Computed values

Si0.5Ge0.5(100)-(2×1) surface, each dimer atom capped by one Cl, etch step (*Si)SiCl3 + Cl(g) → *Si• + SiCl4(g) (Cl• breaking the last Si-Si back bond; once the site has reacted with 2 Cl2), starting site geometry: one Si bound to Cl (2.05 Å), Cl (2.06 Å), Cl (2.06 Å) and Si (2.46 Å), cell area: 1.22 nm² / HSE06-D3(BJ)//r2SCAN+rVV10 with a ωB97M-V cluster correction (remark: r2SCAN+rVV10 missed its lab check on barriers; includes the strain of a crowded layer; one random arrangement of the alloy; semilocal DFT tends to lower or remove radicals' barriers; without the halogen atom's spin-orbit coupling) / ETS − E_separated reactants 0.38 eV
non-crystalline ZnSnO3, reaction Sn-O + H2O → Sn-OH + H-O of one molecule with one Sn-O bond, one Sn–O bond (2.02 Å, chosen for a low saddle-point energy), Sn under attack 5-fold coordinated by O, leaving O shared by 1 Zn and 2 Sn at 117° and 141° to the bond / r2SCAN+rVV10 (remark: barely checked against measurements; a learned potential made the glass; other bonds change too; probably about 0.2 eV too low, to judge by coupled cluster on molecules; the search is unsure in glasses with a metal; the energy may include a settling of the glass) / transition state energy ETS (referenced to the free gas and pristine glass) 0.29 eV
non-crystalline Si2N2O, reaction Si-N + H2S → Si-SH + H-N of one molecule with one Si-N bond, cleavage of one typical 1.75 Å bond between the attacked Si (bonded to 1 O, 3 N) and N (bonded to 3 Si, at 87° and 134° to the cleaved bond) / r2SCAN+rVV10 (remark: barely checked against measurements; a learned potential made the glass; probably about 0.2 eV too low, to judge by coupled cluster on molecules; the attacked bond doesn't fully break) / transition state energy ETS (referenced to the free gas and pristine glass) 3.75 eV / activation energy relative to the molecule's lowest-energy state next to the bond 3.71 eV
non-crystalline SnO2, reaction Sn-O + H2 → Sn-H + H-O of one molecule with one Sn-O bond, attack at Sn 5-fold coordinated by O, leaving O 2-fold coordinated by Sn with a 128° bond angle, one 1.93 Å bond chosen for low TS and product energies / r2SCAN on r2SCAN+rVV10 geometries (remark: barely checked against measurements; a learned potential made the glass; probably about 0.2 eV too low, to judge by coupled cluster on molecules; the search is unsure in glasses with a metal; reducing the cations instead may be far more favourable; the attacked bond doesn't fully break) / transition state energy ETS (referenced to the free gas and pristine glass) 0.71 eV / activation energy relative to the molecule's lowest-energy state next to the bond 0.22 eV
non-crystalline Hf2Si2O5N2, reaction Hf-O + H2 → Hf-H + H-O of one molecule with one Hf-O bond, at one 1.96 Å bond picked for a low transition state, with the attacked Hf bonded to 4 O and 2 N, and the leaving O to 1 Si and 1 Hf at an angle of 131° to the bond / r2SCAN on r2SCAN+rVV10 geometries (remark: barely checked against measurements; a learned potential made the glass; probably about 0.2 eV too low, to judge by coupled cluster on molecules; the search is unsure in glasses with a metal; the attacked bond doesn't fully break) / transition state energy ETS (referenced to the free gas and pristine glass) 1.10 eV / activation energy relative to the molecule's lowest-energy state next to the bond 0.73 eV
organosilicate glass (SiCOH) with CH3/Si = 1/3 (Si30C10O55H30 model), reaction Si-CH3 + CH3OH → Si-OCH3 + CH4 of one molecule with one Si-CH3 bond, one bond chosen as representative, 1.84 Å long, coordination 3 O + 1 C at the attacked Si and 3 H + 1 Si at the leaving C, angles to the bond at that C 109°, 111°, 112° / r2SCAN+rVV10 (remark: barely checked against measurements; the glass is a bond-switching model; probably about 0.2 eV too low, to judge by coupled cluster on molecules) / transition state energy ETS (referenced to the free gas and pristine glass) 1.53 eV / activation energy relative to the molecule's lowest-energy state next to the bond 1.94 eV
amorphous SiO2 of low density, reaction Si-O + H2 → Si-H + H-O of one molecule with one Si-O bond, at one 1.62 Å bond picked as typical, with the attacked Si bonded to 4 O, and the leaving O to 2 Si at an angle of 129° to the bond / r2SCAN+rVV10 (remark: barely checked against measurements; the glass is a bond-switching model; probably about 0.2 eV too low, to judge by coupled cluster on molecules) / transition state energy ETS (referenced to the free gas and pristine glass) 2.54 eV / activation energy relative to the molecule's lowest-energy state next to the bond 2.64 eV
non-crystalline MgSiO3, reaction Si-O + H2 → Si-H + H-O of one molecule with one Si-O bond, for cleavage of one typical Si–O bond of length 1.63 Å, Si center bound to 4 O, departing O bound to 1 Si and 2 Mg, angles at O of 117° and 125° to the bond / PBE0-D3(BJ) on r2SCAN+rVV10 geometries (remark: barely checked against measurements; a learned potential made the glass; other bonds change too; probably about 0.2 eV too low, to judge by coupled cluster on molecules; the search is unsure in glasses with a metal; the highest of 3 saddles; a higher saddle may lie on the way) / transition state energy ETS (referenced to the free gas and pristine glass) 2.38 eV
non-crystalline WO3, reaction W-O + HCl → W-Cl + H-O of one molecule with one W-O bond, for one 1.69 Å W–O bond taken as typical, the attacked W having 5 O neighbours and the leaving O having 1 W neighbours / r2SCAN+rVV10 (remark: barely checked against measurements; a learned potential made the glass; its cells are open ones, with large voids; probably about 0.2 eV too low, to judge by coupled cluster on molecules; the search is unsure in glasses with a metal; the attacked bond doesn't fully break) / transition state energy ETS (referenced to the free gas and pristine glass) 0.52 eV / activation energy relative to the molecule's lowest-energy state next to the bond 0.50 eV
hydrogenated amorphous silicon carbon nitride (SiCN:H) with 21 at.% H (model composition Si46N32C26H28), reaction Si-N + H2 → Si-H + H-N of one molecule with one Si-N bond, single bond of length 1.87 Å chosen for a low saddle-point energy, nearest neighbours 3 N and 1 C for the attacked Si and 3 Si for the leaving N, angles to the bond at the latter 108° and 133° / r2SCAN+rVV10 (remark: barely checked against measurements; the glass is a bond-switching model; this glass's gap and easiest reactions may be those of defects; probably about 0.2 eV too low, to judge by coupled cluster on molecules) / transition state energy ETS (referenced to the free gas and pristine glass) 1.19 eV / activation energy relative to the molecule's lowest-energy state next to the bond 0.19 eV
non-crystalline As2Se3, reaction Se-Se + HF → Se-F + H-Se of one molecule with one Se-Se bond, at one typical 2.33 Å bond, attacked Se bonded to 1 Se and 1 As, leaving Se bonded to 1 Se and 1 As at 103° to the bond / r2SCAN+rVV10 (remark: barely checked against measurements; a learned potential made the glass; probably about 0.2 eV too low, to judge by coupled cluster on molecules; the highest of 2 saddles) / transition state energy ETS (referenced to the free gas and pristine glass) 1.83 eV / activation energy relative to the molecule's lowest-energy state next to the bond 2.35 eV
amorphous TiSi2O6, reaction Si-O + NH3 → Si-NH2 + H-O of one molecule with one Si-O bond, at one 1.63 Å bond picked as typical, with the attacked Si bonded to 4 O, and the leaving O to 2 Si at an angle of 126° to the bond / r2SCAN on r2SCAN+rVV10 geometries (remark: barely checked against measurements; a learned potential made the glass; other bonds change too; probably about 0.2 eV too low, to judge by coupled cluster on molecules; the search is unsure in glasses with a metal; counted from a lower form of the glass) / transition state energy ETS (referenced to the free gas and pristine glass) 1.96 eV
non-crystalline GeSe2, reaction Ge-Se + HBr → Ge-Br + H-Se of one molecule with one Ge-Se bond, breaking one 2.5 Å bond, chosen for its low saddle-point energy, between an attacked Ge with 3 Se ligands and a leaving Se linking 2 Ge at an angle of 93° / rev-vdW-DF2 on r2SCAN+rVV10 geometries (remark: barely checked against measurements; a learned potential made the glass; probably about 0.2 eV too low, to judge by coupled cluster on molecules) / transition state energy ETS (referenced to the free gas and pristine glass) 0.01 eV / activation energy relative to the molecule's lowest-energy state next to the bond 0.50 eV
non-crystalline GeS2, reaction Ge-S + HBr → Ge-Br + H-S of one molecule with one Ge-S bond, a single typical 2.21 Å bond between the attacked Ge (bound to 4 S) and the leaving S (bound to 2 Ge, bond angle 98°) / PBE0-D3(BJ) on r2SCAN+rVV10 geometries (remark: barely checked against measurements; a learned potential made the glass; probably about 0.2 eV too low, to judge by coupled cluster on molecules; leaves out any barrier to the bond's final parting) / transition state energy ETS (referenced to the free gas and pristine glass) 1.06 eV / activation energy relative to the molecule's lowest-energy state next to the bond 0.77 eV
amorphous SiOₓ with x = 1.75 (modelled as Si40O70), reaction Si-O + HCl → Si-Cl + H-O of one molecule with one Si-O bond, mean over 3 typical bonds / PBE0-D3(BJ) on r2SCAN+rVV10 geometries (remark: barely checked against measurements; the glass is a bond-switching model; probably about 0.2 eV too low, to judge by coupled cluster on molecules) / transition state energy ETS (referenced to the free gas and pristine glass) 1.78 eV / activation energy relative to the molecule's lowest-energy state next to the bond 1.63 eV
non-crystalline SiO2 with 1 mol of OH per 6 mol of Si (simulation cell Si36O75H6), reaction Si-O + CH3OH → Si-OCH3 + H-O of one molecule with one Si-O bond, a single typical 1.62 Å bond between the attacked Si (bound to 4 O) and the leaving O (bound to 2 Si, bond angle 128°) / PBE0-D3(BJ) on r2SCAN+rVV10 geometries (remark: barely checked against measurements; the glass is a bond-switching model; probably about 0.2 eV too low, to judge by coupled cluster on molecules; the highest of 2 saddles; a higher saddle may lie on the way) / transition state energy ETS (referenced to the free gas and pristine glass) 1.64 eV / activation energy relative to the molecule's lowest-energy state next to the bond 1.69 eV